{"formula": "hydroxylated monoclinic HfO2(001), with 7.6 bridging OH per nm²", "case": "O atom (in Cl2HHfO; bonded to H and Hf, and to Hf of the surface) of the adsorbed product of the step O-HfCl3* + H2O → O-HfCl2(OH)* + HCl (earlier: HfCl4 binds at O-H and loses Cl as HCl), coverage 0.95 per nm²", "xc": "PBEsol ΔSCF on r2SCAN+rVV10 geometries", "remark": "its lab check passed, but had no case like this; the product may have lower forms", "core-level O 1s binding energy (from the vacuum level of the adsorbate-free surface, calibrated to one measured line) [eV]": 537.20, "core-level O 1s binding-energy shift (relative to the substrate's own line) [eV]": 1.79}
{"formula": "the reaction CoH(PF2)* → Co(PF2)* + H* on Al/Co-terminated CoAl(110)", "xc": "harmonic transition-state theory on optB88-vdW//rev-vdW-DF2", "remark": "the same calculation in rev-vdW-DF2 missed its lab check on barriers; a ligand is bound by another atom than usual", "log10 of the backward rate constant in s⁻¹ (300 °C, per site at unit coverages)": 11.4}
{"formula": "bare monoclinic ZrO2(-111)", "case": "C atom (bonded to 3 H and N; C-N 1.43 Å; one of 7 alike) of intact adsorbed Sn(NMe2)4, coverage 0.75 per nm²", "xc": "HSE06 ΔSCF on r2SCAN+rVV10 geometries", "remark": "its lab check passed, but had no case like this", "core-level C 1s binding energy (from the vacuum level of the adsorbate-free surface, calibrated to one measured line) [eV]": 290.11}
{"formula": "surface decomposition of SiF2I2* to SiF2I* + I* on the Si termination of Mo5Si3(110)", "xc": "harmonic transition-state theory on RPBE//rev-vdW-DF2", "log10 of the backward rate constant in s⁻¹ (300 °C, per site at unit coverages)": -3.0, "log10 of the reaction probability per collision from the gas (300 °C)": -10.6}
{"formula": "MoO2I2 on CH3-precovered Mo(110) (7.1 CH3/nm²)", "case": "slab area 1.12 × 10⁻¹⁴ cm² per cell", "xc": "optB88-vdW//rev-vdW-DF2", "remark": "the same calculation in rev-vdW-DF2 missed its lab check on clean surfaces; it may split as it lands", "change in adsorption energy from the clean surface (positive if weaker) [eV]": 2.91}
{"formula": "ordered Hf0.5Zr0.5O2", "sg": "Pc, monoclinic", "case": "Ga(Hf)-C(O) complex, polar orthorhombic, layer-by-layer Hf/Zr ordering on (001), defect charge +1, O site (nearest neighbors: 2 Hf at 2.12–2.24 Å, 2 Zr at 2.15–2.26 Å)", "xc": "r2SCAN meta-GGA", "remark": "such values missed their lab check", "initial-state O 1s binding-energy shift from the perfect crystal (one atom 3.0 Å from the defect's centre) [eV]": 0.10, "initial-state O 1s binding-energy shift from the perfect crystal (one atom 3.3 Å from the defect's centre, the lower in value of 2 sorts there) [eV]": 0.19, "initial-state O 1s binding-energy shift from the perfect crystal (one atom 3.3 Å from the defect's centre, the higher in value of 2 sorts there) [eV]": 0.31, "initial-state O 1s binding-energy shift from the perfect crystal (one atom 3.4 Å from the defect's centre) [eV]": 0.10, "initial-state O 1s binding-energy shift from the perfect crystal (one atom 5.0 Å from the defect's centre) [eV]": 0.32}
{"formula": "β-Si3N4", "sg": "P63/m", "case": "vanadium (V, which isn't a vacancy) on Si's site, charge 0, spin 1/2, about Cs symmetry, nucleus: V with 4 N at 1.84 to 1.87 Å, part of the defect and with the most spin", "xc": "HSE06 hybrid DFT", "net spin on the atom (in its Voronoi cell) [electrons]": 0.975, "net s spin on the atom (in its PAW sphere) [electrons]": 0.008, "net p spin on the atom (in its PAW sphere) [electrons]": 0.006, "net d spin on the atom (in its PAW sphere) [electrons]": 0.961}
{"formula": "H-decorated O vacancy near the interface of amorphous La2O3 on amorphous SiO2", "case": "depth in a-La2O3 = 3.1 Å, relative to interface 1", "xc": "r2SCAN meta-GGA", "remark": "one site in one model; a metastable level in HSE06; the glass itself may hold the carrier; the passivant doesn't stay bonded at the defect; includes a wider rearrangement of the stack; its depth differs with its charge; the same calculation in HSE06 missed its lab check", "transition level above valence band of amorphous La2O3 (+3/+2) [eV]": 3.19}
{"formula": "self-supporting (101)-cut sheet of tetragonal anatase (I41/amd) TiO2 made up of 6 layers of cations", "case": "2×1 cell, bare, 1 Ba_Ti + 1 V_O per 39 Å² cell, dopants in the second cation layer", "xc": "r2SCAN+rVV10", "remark": "not checked against measurements", "solution energy (taking up rock-salt BaO and giving off rutile TiO2) [eV per Ba]": 0.409, "change on doping in the vacuum-level step (face near the dopants minus far face) [eV]": 0.28}
{"formula": "gaseous InH2(AsH3)", "case": "name: (arsine)dihydridoindium", "xc": "binary-encounter-Bethe (BEB) theory on Hartree-Fock orbitals with an ωB97M-V threshold", "remark": "this method missed its lab check", "peak total electron-impact ionization cross section [Å²]": 10.4}
{"formula": "a-InGaO (In:Ga = 1:5)", "case": "O atom (bonded to 3 Ga at 1.85 to 1.90 Å) (the 2nd highest in coupling of 3 such), pristine structure from quench run 7", "xc": "HSE06 on r2SCAN geometries", "remark": "such values missed their lab check; a learned potential made the glass", "quadrupole coupling C_Q of ¹⁷O [MHz]": 6.09}
{"formula": "hexagonal GaN", "case": "Li(Ga)-Ge(Ga) complex, most stable geometry for each charge state", "xc": "DD-r2SCAN", "remark": "not checked against measurements", "relaxation volume (charge -1, Fermi level at the valence band top) [Å³]": -0.4, "relaxation volume (charge -1, Fermi level at the conduction band bottom) [Å³]": -6.4, "slope of the formation energy with tensile biaxial strain in the (001) plane (charge -1, Fermi level at the valence band top) [meV/%]": 29, "slope of the formation energy with tensile strain under uniaxial stress along [100] (charge -1, Fermi level at the valence band top, minimum over orientations) [meV/%]": 8, "slope of the formation energy with tensile strain under uniaxial stress along [100] (charge -1, Fermi level at the valence band top, maximum over orientations) [meV/%]": 10}
{"formula": "dissociation of adsorbed cyclo[C(CH3)CHCCHCH] into adsorbed cyclo[C(CH2)CHCCHCH] and adsorbed H on the Al-terminated D023 ZrAl3(110) slab", "xc": "RPBE//rev-vdW-DF2", "activation barrier from the adsorbed reactant [eV]": 1.28}
{"formula": "CaF2", "sg": "Fm-3m", "case": "Se on F's site", "xc": "HSE06 hybrid DFT", "remark": "an unsure finite-size correction; the carriers may be the host's own; a charge may not be stable; the host's gap may be too narrow; not checked against measurements", "transition level above valence band (+5/+3) [eV]": 1.56, "transition level below conduction band (+5/+3) [eV]": 7.88}
{"formula": "an O vacancy with added 2 H near the interface of orthorhombic Hf0.5Zr0.5O2(100) on amorphous SiO2", "case": "1.9 Å into the amorphous SiO2 from interface 1", "xc": "r2SCAN meta-GGA", "remark": "one site in one model; not checked against measurements", "binding energy (positive if bound) relative to 2 free H atoms (charge +1 before and after) [eV]": 5.11, "binding energy (positive if bound) relative to 2 free H atoms (Fermi level at the CBM of orthorhombic Hf0.5Zr0.5O2) [eV]": 5.70}
{"formula": "dissociation of adsorbed CH3OH to adsorbed CH2OH and H on Ru(10-15) with 1.8 preadsorbed acetylacetonate ligands per nm²", "case": "1.69 nm² cell, acac: acetylacetonate", "xc": "rev-vdW-DF2", "remark": "this method missed its lab check on clean surfaces' barriers; the clean surface's cell may differ in width", "energy of the transition state less that on the clean surface, both relative to the gas [eV]": -0.02}
{"formula": "amorphous SiO2 functionalized with 2.1 trimethylsilyloxy and 2.1 OH groups per nm²", "case": "recoil ejection of OH from the surface, T = 0 K, supercell area 1.45 nm², one trajectory following a 8.33 eV outward normal recoil of the whole OH species, with its O atom 4.09 Å deeper than the topmost atom and 1 O–Si bond to the surface", "xc": "r2SCAN molecular dynamics", "remark": "may be off, as the trajectory didn't conserve energy well; a learned potential made the glass", "magnetic moment within the OH's atomic spheres (at 200.13 fs) [μB]": 0.58, "magnetic moment within the OH's atomic spheres (at 288.63 fs) [μB]": 0.64, "magnetic moment within the OH's atomic spheres (at 366.63 fs) [μB]": 0.65, "magnetic moment within the OH's atomic spheres (at 428.13 fs) [μB]": 0.68, "magnetic moment within the OH's atomic spheres (at 486.63 fs) [μB]": 0.69, "magnetic moment within the OH's atomic spheres (at 557.13 fs) [μB]": 0.73}
{"formula": "Si–N bond cleavage in SiF3-NHSi(CH3)3 (a cluster model of SiCN) by HF2⁻ in aqueous solution", "case": "3 additional explicit water molecules, 1 M etchant, associative mechanism", "xc": "LC-ωPBE-D3(BJ)/SMD//B3LYP-D4", "remark": "this method missed its lab check; in ωB97M-V/SMD it lies below a neighboring minimum, so is no barrier from that side", "Gibbs energy of the first transition state relative to the separated reactants (Si-F forms and H transfer, 25 °C) [kJ/mol]": 35.9}
{"formula": "amorphous indium gallium zinc oxide with an atomic ratio of In:Ga:Zn = 3:2:1", "case": "O atom (bonded to 1 In, 1 Ga and 2 Zn; 3.87 Å from the defect) at interstitial H (charge +1; as a hydroxyl; nearest metals Ga at 2.5 Å, In at 2.6 Å, In at 2.8 Å, In at 3.1 Å and In at 3.3 Å)", "xc": "LAK on r2SCAN geometries", "remark": "such values missed their lab check; a learned potential made the glass", "quadrupole coupling C_Q of ¹⁷O [MHz]": -2.37}
{"formula": "aqueous cleavage of the Si-N bond of SiCl(OH)2-NHSiH3 (a cluster model of nitride with leftover Cl) by water (helped by NH3)", "case": "3 additional explicit water molecules, 1 M etchant, associative mechanism", "xc": "ωB97M-V/SMD//B3LYP-D4", "remark": "this method missed its lab check", "electronic energy of the product complex relative to the separated reactants [kJ/mol]": -90.6}
{"formula": "clean α-Al2O3(0001) surface", "case": "C atom (bonded to 3 H and C; C-C 1.54 Å) of intact adsorbed Ta(NtBu)(NEt2)3, surface coverage 0.73 nm⁻²", "xc": "r2SCAN ΔSCF on r2SCAN+rVV10 geometries", "remark": "not checked against measurements; partly dissociated, with a bond stretched by over 18%", "core-level C 1s binding-energy shift (relative to C bonded to 3 H and C in gaseous Ta(NtBu)(NEt2)3, 1.53 Å from its heavy neighbour) [eV]": 0.75, "initial-state part of the C 1s shift (relative to C bonded to 3 H and C in gaseous Ta(NtBu)(NEt2)3, 1.53 Å from its heavy neighbour) [eV]": 1.75, "final-state (screening) part of the C 1s shift (relative to C bonded to 3 H and C in gaseous Ta(NtBu)(NEt2)3, 1.53 Å from its heavy neighbour) [eV]": -1.00}
{"formula": "layered hexagonal (held flat) GaN with Zn on 8.33% of the cation sites and Hf on 8.33% of the cation sites", "case": "clamped to the wurtzite phase's (0001) plane at +2% biaxial strain, one quasi-random Ga40Zn4Hf4N48 cell", "xc": "r2SCAN meta-GGA", "remark": "not checked against measurements", "lattice constant a [Å]": 3.292, "lattice constant c [Å]": 4.876}
{"formula": "amorphous indium gallium zinc oxide with an atomic ratio of In:Ga:Zn = 3:1:1", "case": "O atom (bonded to 3 In; 2.96 Å from the defect) at interstitial H (charge -1; as H on metal; nearest metals In at 1.8 Å, In at 2.0 Å, Ga at 3.2 Å, Zn at 3.3 Å and Ga at 3.5 Å)", "xc": "LAK on r2SCAN geometries", "remark": "such values missed their lab check; a learned potential made the glass; usually not the lowest form at this charge", "quadrupole coupling C_Q of ¹⁷O [MHz]": 5.46}
{"formula": "B4 OZn", "case": "S(O)-Cu(Zn) complex, charge +2, C1 symmetry, local vibrational mode: the 2nd highest of 3 found about its light atoms, in a phonon gap", "xc": "r2SCAN meta-GGA", "angle of the motion from the c axis (for the defect's S) [degrees]": 32}
{"formula": "a 5-atom Al cluster on bare CoSi2(111), ending in a Si-Co-Si trilayer", "case": "lowest heaped or upright form", "xc": "r2SCAN+rVV10", "shortest Al-Al distance within the cluster [Å]": 2.52, "shortest distance to a surface Co atom [Å]": 2.37, "net Bader charge on the cluster [e]": 3.92, "net Hirshfeld spin moment on the cluster [μB]": 0.0, "adhesion energy against the free cluster frozen in this shape (positive if bound) [eV]": 11.13}
{"formula": "CdTe (F-43m) with Li on 6.25% of the Cd sites (9.0×10²⁰ cm⁻³)", "case": "periodic array of neutral dopants, at the undoped r2SCAN+rVV10 lattice, site symmetry -43m", "xc": "r2SCAN meta-GGA", "remark": "not checked against measurements", "mean nearest-neighbor distance of Li [Å]": 2.734, "displacement of Li from the lattice site [Å]": 0.00, "mean nearest-neighbor distance of the replaced atom in the undoped host [Å]": 2.822}
{"formula": "Mg at the Σ = 9 (221)[1-10] symmetric tilt grain boundary in fcc Ir", "case": "solute coverage 1.13 atoms/nm²", "xc": "RPBE", "remark": "the same calculation in r2SCAN missed its lab check", "segregation energy from its most stable site in bulk Ir (negative if bound) (most stable site) [eV]": -0.21}
{"formula": "O-vacancy defect in a-In-Al-Zn-O of metal composition In:Al:Zn = 3:1:2 (atomic)", "xc": "DD-PBE0", "remark": "a learned potential made the glass; leaves out levels buried in the valence band; some of its traps are shallow in r2SCAN, and may ionise in a larger cell", "standard deviation over sites of the filled Kohn-Sham defect level (charge 0) [eV]": 0.55}
{"formula": "anatase TiO2", "sg": "I41/amd", "case": "Y on Ti's site next to interstitial H, charge 0, C1 but nearly Cs symmetry, local vibrational mode: the highest of 2, mainly a stretch of O-H", "xc": "PBEsol at r2SCAN's lattice", "harmonic wavenumber [cm-1]": 3470}
{"formula": "ordered GeSe0.75S0.25", "sg": "P-1, triclinic", "case": "point defect Ir(Ge), ordered alloy phase, 2i site with 1 S and 2 Se in the first coordination shell, ⟨d⟩ = 2.53 Å, atoms exchanged with pure-element reservoirs", "xc": "HSE06 hybrid DFT", "remark": "a hybrid suits this metal reservoir poorly; not checked against measurements", "formation energy with Fermi level at valence band top (charge -3) [eV]": 3.85}
{"formula": "extra carbon atom in an interstitial position near the SiO2/SiC(1-100) boundary (4H polytype)", "case": "1.0 Å deep in a-SiO2 from interface 2, coordination 1 C + 3 Si (q = +2), 1 C + 2 Si (q = -2)", "xc": "HSE06 hybrid DFT", "remark": "one site in one model; a metastable level; includes a wider rearrangement of the stack; the defect moves or rebonds away from this site; not converged with the cell's size; this method missed its lab check", "transition level above valence band of 4H-SiC (+1/0) [eV]": 0.01, "transition level below conduction band of 4H-SiC (+1/0) [eV]": 3.13, "transition level above valence band of amorphous SiO2 (+1/0) [eV]": 2.48, "transition level below conduction band of amorphous SiO2 (+1/0) [eV]": 4.99}
{"formula": "gaseous Co(SiCl3)(CO)3", "case": "name: tricarbonyl(trichlorosilyl)cobalt", "xc": "G0W0@ωB97X-D3(BJ)//ωB97X-D3(BJ)", "remark": "not checked against measurements", "binding energy of occupied level 1 (counted from the highest, with levels of like energy grouped) [eV]": 8.4, "binding energy of occupied level 2 (counted from the highest, with levels of like energy grouped) [eV]": 9.3, "binding energy of occupied level 3 (counted from the highest, with levels of like energy grouped) [eV]": 9.8, "binding energy of occupied level 4 (counted from the highest, with levels of like energy grouped) [eV]": 10.1, "binding energy of occupied level 5 (counted from the highest, with levels of like energy grouped) [eV]": 11.9, "binding energy of occupied level 6 (counted from the highest, with levels of like energy grouped) [eV]": 12.1}